Formula & Space group & Case & Theory & Remark & Result \\
\hline
Mn at the Σ7 (111) twist grain boundary in fcc Cu & - & substituting for Cu, 0.86 solute atoms per nm² & PBEsol + Landauer transport & the same calculation in r2SCAN missed its lab check on pure metals' clean boundaries; the solute changed the boundary's structure; the functionals differ widely on the added resistance; what a magnetic solute adds depends strongly on the functional; may not be converged & specific resistance of one spin channel alone (spin up) 0.223 fΩ m²; specific resistance of one spin channel alone (spin down) 0.290 fΩ m² \\
uncharged aqueous species [Ag(CH$_{2}$N$_{5}$)(H$_{2}$O)] & - & linear, singlet, ligand bound by 1 ring N; ligand, in any protonation state: 5-aminotetrazolate & B3LYP-D4/C-PCM with 12 explicit outer waters & - & mean bond length from Ag to the ligand's ring N 2.097 Å; mean bond length from Ag to water 2.148 Å; number of hydrogen bonds donated to the outer waters 3; number of hydrogen bonds accepted from the outer waters 4 \\
amorphous phase of In-Ga-Zn-O with 2:1:1 cation stoichiometry & - & O atom (neighbours Zn at 1.99 Å (which has 4 O), Zn at 2.02 Å (5 O), Zn at 2.06 Å (4 O), In at 2.22 Å (6 O)), defect-free, quenched sample 6 & LAK ΔSCF on r²SCAN geometries & not checked against measurements; a learned potential made the glass & core-level O 1s binding-energy shift (relative to its element's mean in the defect-free film) -0.04 eV \\
the Σ31 (651)[-111] symmetric tilt grain boundary in rock-salt TiN & - & - & r²SCAN & not checked against measurements & work of separation 2.59 J/m² \\
α-cristobalite SiO$_{2}$(101) surface with 4.9 single silanol groups per nm² & - & Zr atom (bonded to 4 F, and to 2 O of the surface) of intact adsorbed ZrF4, coverage 0.61 per nm² & PBEsol ΔSCF on r²SCAN+rVV10 geometries & not checked against measurements; less sure for a transition metal in a compound & core-level Zr 3d5/2 binding-energy shift (relative to Zr bonded to 4 F in gaseous ZrF4) -1.47 eV \\
gas-phase reaction e + CF$_{2}$CFCF$_{2}$ → CF$_{2}$⁺ + C$_{2}$F$_{3}$ + 2e & - & parent molecule: pentafluoroallyl radical & B2GP-PLYP-D3(BJ)//ωB97X-D3(BJ) & not checked against measurements & thermochemical threshold energy at 0 K 14.54 eV \\
reaction Ru(EtCp)2* + O* → Ru(cyclo[C(CH2CH2)CHCHCHCH])(EtCp)* + OH* on Ru(10-11) & - & - & harmonic transition-state theory on RPBE//rev-vdW-DF2 & - & log10 of the forward rate constant in s⁻¹ (200 °C, per site at unit coverages) -6.6; log10 of the forward rate constant in s⁻¹ (300 °C, per site at unit coverages) -3.4; log10 of the forward rate constant in s⁻¹ (400 °C, per site at unit coverages) -1.1; log10 of the backward rate constant in s⁻¹ (300 °C, per site at unit coverages) -11.2 \\
amorphous GaZnO_x (Ga/Zn = 2/1) & - & O atom (bonded to 3 Ga; 3.23 Å from the defect) at interstitial H (charge -1; as H on metal; nearest metals Ga at 1.6 Å, Zn at 1.8 Å, Ga at 2.9 Å, Ga at 3.2 Å and Zn at 3.2 Å) & HSE06 on r²SCAN geometries & such values missed their lab check; a learned potential made the glass; usually not the lowest form at this charge; includes a lasting rearrangement of the glass & quadrupole coupling C_Q of ¹⁷O 6.11 MHz \\
aqueous cleavage of the Si-Si bond of SiH(OH)-SiH2 in the ring SiH(OH)(SiH2)3 (a cluster model of amorphous silicon) by water & - & 3 further explicit waters, in pure water, direct path with no adduct & LC-ωPBE-D3(BJ)/SMD//B3LYP-D4 & this method missed its lab check; the change with temperature is unreliable & log10 of the Eyring rate per bond in s⁻¹ (80 °C, in pure water) 0.3; log10 of the Eyring rate per bond in s⁻¹ (160 °C, in pure water) 1.2 \\
threefold-coordinated Ga with a dangling bond, bonded to two As and one O, near the interface of Al$_{2}$O$_{3}$ on the Ga-terminated GaAs(001) surface & - & 0.5 Å into the GaAs from interface 2, the lower cation-terminated (001) face of GaAs against Al2O3, total charge 0, reaction: Ga• + H2 → Ga-H + H & r²SCAN+rVV10 + transition-state theory with a kT/h prefactor & one path at one site in one model; the released atom ends up bonded, not free; not checked against measurements & log10 of the zero-point-corrected forward rate per second (at 125 °C) 6.8; log10 of the zero-point-corrected forward rate per second (at 400 °C) 9.5; log10 of the zero-point-corrected reverse rate per second (at 125 °C) 8.0; log10 of the zero-point-corrected reverse rate per second (at 400 °C) 10.2 \\
gaseous Ru(CO)3(PH3) & - & name: tricarbonyl(phosphine)ruthenium & PBE0-D3(BJ)//ωB97X-D3(BJ) & not checked against measurements & vertical ionization energy 7.77 eV; adiabatic ionization energy 6.91 eV; vertical electron affinity 0.89 eV; adiabatic electron affinity 1.47 eV; anion vertical detachment energy 2.41 eV \\
reaction of adsorbed Mo(NH$_{2}$)I$_{4}$ to form adsorbed Mo(HI)(NH)I$_{3}$ at the molybdenum/nitrogen-terminated (001) face of beta-phase Mo$_{2}$N & - & - & harmonic transition-state theory on optB88-vdW//rev-vdW-DF2 & the same calculation in rev-vdW-DF2 missed its lab check on barriers; only an estimate, as no saddle converged & log10 of the forward rate constant in s⁻¹ (200 °C) -1.6; log10 of the forward rate constant in s⁻¹ (300 °C) 1.3; log10 of the forward rate constant in s⁻¹ (400 °C) 3.3 \\
Ga diffusion along the Σ7 (321)[-111] symmetric tilt grain boundary in fcc Au & - & - & RPBE & the same calculation in r2SCAN missed its lab check & migration barrier of the pair of substitutional Ga and a vacancy on Au sites (along [-111]) 0.37 eV; migration barrier of the pair of substitutional Ga and a vacancy on Au sites (along [1-45]) 0.37 eV; migration barrier of the Ga interstitial or interstitialcy (along [-111]) 0.57 eV; migration barrier of the Ga interstitial or interstitialcy (along [1-45]) 0.60 eV \\
a free-standing (110) film of 8 cation layers cut from monoclinic (P21/c) HfO2 & - & in-plane lattice relaxed, with areas as cut, bare & r²SCAN+rVV10 & not checked against measurements & lower principal in-plane strain from the bulk's lattice (positive if tensile) -1.39 %; higher principal in-plane strain from the bulk's lattice (positive if tensile) 1.76 %; energy gained by relaxing the in-plane lattice 10.4 meV per cation \\
interstitial C at the asymmetric 52.2° grain boundary (3 -4 0)/(2 -11 10) (Σ75) in CsCl-type RuAl & - & site ranked 113 of 125 from the most stable by a learned potential, 0.75 solute atoms per nm² & PBEsol + Landauer transport & the same calculation in r2SCAN missed its lab check on pure metals' clean boundaries & specific resistance added to the clean boundary's 0.214 fΩ m²; specific resistance 1.49 fΩ m²; mean electron reflection probability (incident from the (3 -4 0) grain) 67.0 %; mean electron reflection probability (incident from the (2 -11 10) grain) 67.1 %; Landauer conductance per area 0.4493 ×10¹⁵ S/m² \\
Ru2Si & Pnma & free-standing 0.44 nm thick (100) film, 10 atomic layers, both faces Ru-terminated and cut 0.18 Å above the next Si layer, 300 K, current along [010] & r²SCAN & not checked against measurements; magnetic here, unlike the bulk, perhaps spuriously; functionals differ widely on its moments; a lower magnetic state may have been missed & ballistic conductance per width (Fermi level shifted by -0.2 eV) 5.12 G₀/nm; ballistic conductance per width (Fermi level shifted by -0.1 eV) 4.47 G₀/nm; ballistic conductance per width (Fermi level shifted by +0.1 eV) 4.23 G₀/nm; ballistic conductance per width (Fermi level shifted by +0.2 eV) 4.34 G₀/nm \\
gas-phase reaction [NbH5]2 → 2 NbH5 & - & - & a collision-limit estimate on PBE0-D3(BJ) & not checked against measurements & log10 of an upper bound on the high-pressure rate constant in s⁻¹ (200 °C) -13.6; log10 of an upper bound on the high-pressure rate constant in s⁻¹ (300 °C) -7.9; log10 of an upper bound on the high-pressure rate constant in s⁻¹ (400 °C) -4.0 \\
gas-phase reaction ZnCl(SH) → ZnCl + SH & - & - & ωB97M-V//PBE0-D3(BJ) & not checked against measurements & bond dissociation enthalpy at 298 K 349.7 kJ/mol; Gibbs energy of reaction at 298 K and 1 bar 309 kJ/mol; Gibbs energy of reaction at 500 K and 1 bar 281 kJ/mol; Gibbs energy of reaction at 700 K and 1 bar 252 kJ/mol \\
wurtzite aluminum nitride & - & cobalt atom occupying an aluminum lattice site & r²SCAN with HSE06 band edges & less sure for a partly filled d or f shell; a charge may not be stable; the host's gap may be too narrow; this method missed its lab check & transition level above valence band (-1/-2) 5.37 eV; transition level below conduction band (-1/-2) 0.22 eV \\
hydroxylated wz-ZnO(0001) (5.6 μ-OH nm⁻²) & - & surface Zn atom (bonded to 4 O; 1.2 Å below the adsorbate-free surface's top heavy atom; one of 3 alike) beside the adsorbed product of the step O-H* + WF6 → O-WF5* + HF, coverage 0.92 per nm² & PBEsol ΔSCF on r²SCAN+rVV10 geometries & its lab check passed, but had no case like this; the slab has an unscreened polarization field; the slab's own field lowers the top's lines by roughly 0.2 eV against the substrate's; the product may have lower forms & core-level Zn 2p3/2 binding-energy shift (relative to the substrate's own line) 0.47 eV \\
amorphous InGaZnO$_{4}$ & - & O atom (bonded to 2 In and 2 Zn; 3.43 Å from the defect) at interstitial H (charge -1; as H on metal; nearest metals Ga at 1.6 Å, Zn at 1.8 Å, Ga at 2.9 Å, In at 3.0 Å and Ga at 3.2 Å) & r²SCAN & not checked against measurements; a learned potential made the glass; usually not the lowest form at this charge; without the cell's charged background, about 0.2 eV higher per unit of positive charge; with the core hole its sign may differ & initial-state O 1s binding-energy shift (relative to its element's mean in the defect-free film) -0.23 eV; initial-state O 1s binding-energy shift (relative to the same atom without the defect) 0.06 eV \\
isolated neutral Li–Sr atom pair & - & lowest electronic state found, spin-unrestricted & scalar-relativistic r²SCAN & - & net number of unpaired spins (1.4 Å apart) 3; net number of unpaired spins (1.5 Å apart) 3; net number of unpaired spins (1.6 Å apart) 3; net number of unpaired spins (2.8 Å apart) 1; net number of unpaired spins (3 Å apart) 1 \\
gaseous ZrEt4 & - & name: tetraethylzirconium & ωB97M-V without VV10//ωB97X-D3(BJ) & - & dipole moment 0.22 D \\
pristine α-Al$_{2}$O$_{3}$(0001) & - & reaction AlCl3(TMEDA)* + 3 H* (on O) → Al vacancy holding 3 H + AlCl3(TMEDA)(g) (TMEDA = tetramethylethylenediamine) at a top Al atom (originally bonded to 3 O), 1.37 nm² cell & HSE06-D3(BJ)//r²SCAN+rVV10 & not checked against measurements; a state may be metastable & desorption energy of the etch product 2.71 eV \\
appearance of F⁺ from gaseous ZrF$_{4}$ under electron impact (co-products: ZrF$_{3}$ + 2 e⁻) & - & - & PBE0-D3(BJ)//ωB97X-D3(BJ) & not checked against measurements & thermochemical threshold energy at 0 K 24.01 eV \\
the reaction SiFI3* → SiFI2* + I* on Si-terminated hexagonal MoSi2(10-11) & - & - & r²SCAN+rVV10//rev-vdW-DF2 & not checked against measurements; an adsorbate has partly split; the surface itself rearranges & reaction energy (each species adsorbed separately) -1.56 eV \\
the gas-phase reaction AlEt3 + H2S → AlEt2(SH) + C2H6 & - & - & PBE0-D3(BJ) & not checked against measurements & reaction enthalpy at 298 K -134.9 kJ/mol; reaction entropy at 298 K and 1 bar -4 J/(mol K) \\
interstitial H in amorphous In-Ga-Zn oxide (In:Ga:Zn = 1:1:2) & - & mean over samples, Fermi level at the conduction band minimum, against ½H2 & r²SCAN & a learned potential made the glass; not checked against measurements & formation energy at the most stable site (charge +1) -1.16 eV; formation energy at the most stable site (charge -1, counting only the hydride at -1) 0.78 eV \\
gas-phase ion-pair formation e⁻ + iBu → C3H6⁺ + CH3⁻ + e⁻ & - & parent molecule: isobutyl radical & r²SCAN-D4//ωB97X-D3(BJ) & not checked against measurements & thermochemical threshold energy at 0 K 10.38 eV \\
HZO (HfZrO$_{4}$) & #7 & migration of the silicon interstitial, an ordered alloy, path: the lowest for long-range travel along one line, charge +4 & r²SCAN & a rival form or path lies close; not checked against measurements & lowest principal value of the saddle's elastic dipole less the ground state's orientation average (positive if it expands the crystal) -14.6 eV; middle principal value of the saddle's elastic dipole less the ground state's orientation average (positive if it expands the crystal) -6.9 eV; highest principal value of the saddle's elastic dipole less the ground state's orientation average (positive if it expands the crystal) 9.1 eV \\
adsorbed CH$_{3}$Cl on Al-terminated Al$_{3}$Ti(110) & - & - & detailed balance with unit sticking on r²SCAN+rVV10//rev-vdW-DF2 & the same calculation in rev-vdW-DF2 missed its lab check on binding energies & log10 of the desorption rate constant in s⁻¹ (200 °C) 11.5; log10 of the desorption rate constant in s⁻¹ (300 °C) 11.9; log10 of the desorption rate constant in s⁻¹ (400 °C) 12.2 \\
CF3 adsorbed on W(110) & - & - & rev-vdW-DF2 & this method missed its lab check; some starts fell apart, so it may be short-lived & formation energy (against HF(g), CH4(g) and H2(g)) 1.87 eV \\